First-principles data

HSE06 hybrid DFT run on orthorhombic Ga3PAs2 (#21), neutral vacant phosphorus site, 24-atom cell finished: calculated widest gap near the Fermi level = 0.467 eV, calculated gap between filled and empty levels = 0.000 eV
DFT (PBEsol) run on tetragonal Pb3Sn2SeTe4(110) surface (#139), 9.5 Å film finished: calculated band gap = 0.32 eV
DFT (PBEsol) run on orthorhombic Rh4Pd (#71) finished: calculated band gap = 0.00 eV
r2SCAN meta-GGA run on monoclinic Ba5As2 (#15), strontium on the barium site (4-fold site), 5% Sr finished: density of states within about 0.4 eV of the Fermi level = 0.838 states/eV per atom